Calculated properties

Hf(NMe2)4/TiC(100), bare surface, molecularly adsorbed at 0.82 per nm² / r²SCAN+rVV10 / shortest bond from adsorbate N to surface Ti 2.28 Å / shortest bond from adsorbate Hf to surface C 2.42 Å / largest change in hafnium-nitrogen bond length on adsorption 0.165 Å / largest change in carbon-nitrogen bond length on adsorption 0.025 Å / largest change in carbon-hydrogen bond length on adsorption -0.013 Å